{"formula": "reaction Ir(MeCp)(cod)* → Ir(MeCp)* + cod* on Ir(211) precovered with 5.5 H per nm²", "case": "1.82 nm² cell, cod: 1,5-cyclooctadiene", "xc": "harmonic transition-state theory on RPBE//rev-vdW-DF2", "remark": "the barrier may be far too high, as the path may not begin at the reactant's lowest pose; a lower path may have been missed; any barrier to entering the layer is left out; may be too fast, as any rise to the separated fragments isn't counted", "log10 of the reactive sticking probability at 300 °C, assuming no blocking by the layer": -18.0}